Simulation summary

Task: estimate the HSE06-D3(BJ)//r²SCAN+rVV10 result for the etch step *Zn + *OH + HF(g) → *Zn-F + H2O(g) (HF turning OH into H2O, with its F going to Zn; once the site has reacted with 1 HF) on amorphous InGaZnO4 with an unpassivated surface (1.16 nm² supercell) (remark: not checked against measurements; a barrierless path may exist; one patch of a glass that a learned potential made; the saddle may be that of another motion).
Answer: forward barrier measured from an intermediate 0.27 eV and TS energy relative to separated reactants 0.04 eV